Computed values

Formula  Space group  Functional  Result  experimental value
rhombohedral K2Sn2O3  R-3m  r2SCAN  mass density 4.06 g/cm^3; E_coh per atom 3.98 eV per atom  density 3.98 g/cm³ (rhombohedral)
Ba2Sr2Ti3GeO12  R-3m  r2SCAN  mass density 5.89 g/cm^3; energy relative to competing phases 26 meV/atom; E_coh per atom 6.16 eV per atom  -
Cs2CdTe2  Ibam  r2SCAN+rVV10  mass density 4.69 g/cm^3; energy relative to competing phases -42 meV/atom; E_coh per atom 2.67 eV per atom  -
Ca3ScO3N  P4/mmm  r2SCAN  mass density 3.60 g/cm^3; energy relative to competing phases 86 meV/atom; E_coh per atom 5.82 eV per atom  -
Ti3MoB2  Amm2  r2SCAN  mass density 5.82 g/cm^3; E_coh per atom 5.91 eV per atom; Fermi-level density of states 0.787 per eV per atom  -
LiMgH3  Pnma  r2SCAN  mass density 1.23 g/cm^3; E_coh per atom 2.38 eV per atom  -
Mo2N  P63/mmc  r2SCAN  mass density 9.48 g/cm^3; energy relative to competing phases 19 meV/atom; E_coh per atom 5.69 eV per atom; Fermi-level density of states 0.80 per eV per atom  Mo2N (phase not stated): density 9.46 g/cm³
Ga2Te11(NH2)2  P1  r2SCAN+rVV10  mass density 5.42 g/cm^3; energy relative to competing phases 1 meV/atom; E_coh per atom 2.99 eV per atom  -
elpasolite Cs2NaBiF6  Fm-3m  r2SCAN  mass density 5.29 g/cm^3; E_coh per atom 3.86 eV per atom  -
RePdAl2  Fm-3m  r2SCAN  mass density 10.32 g/cm^3; energy relative to competing phases 176 meV/atom; E_coh per atom 5.17 eV per atom; Fermi-level density of states 0.30 per eV per atom  -
TlInSe2  Fd-3m  r2SCAN+rVV10  mass density 7.52 g/cm^3; energy relative to competing phases 62 meV/atom; E_coh per atom 3.20 eV per atom  TlInSe2 (tetragonal, I4/mcm): density 7.18 g/cm³ (single crystal, 293 K)
Tl4Al3Ge3O12Cl  P3  r2SCAN  mass density 5.42 g/cm^3; energy relative to competing phases 31 meV/atom; E_coh per atom 4.92 eV per atom  -
Pd5Tl2Se2  P4/mmm  r2SCAN+rVV10  mass density 10.48 g/cm^3; energy relative to competing phases -4 meV/atom; E_coh per atom 3.94 eV per atom; Fermi-level density of states 0.40 per eV per atom  -
Y3AlO  Pm-3m  r2SCAN  mass density 4.89 g/cm^3; energy relative to competing phases 12 meV/atom; E_coh per atom 5.24 eV per atom; Fermi-level density of states 0.57 per eV per atom  -
RbF2  I4/mmm  r2SCAN  mass density 3.46 g/cm^3; energy relative to competing phases 36 meV/atom; E_coh per atom 2.84 eV per atom  -
CaIn2O4  R-3m  r2SCAN  mass density 5.35 g/cm^3; energy relative to competing phases 124 meV/atom; E_coh per atom 4.75 eV per atom  -